Computed values

According to MGGAC, Mg2Y3Sn in P-3m1 (-2.4% biaxial strain in the (0001) plane) has a calculated band gap of 0.00 eV.